First-principles data

1. KNa2As [Fm-3m]: HSE12 atomic volume 24.7 Å^3/atom
2. GaRbC2O6 [R-3]: hybrid DFT (HSE06) atomic volume 12.8 Å^3/atom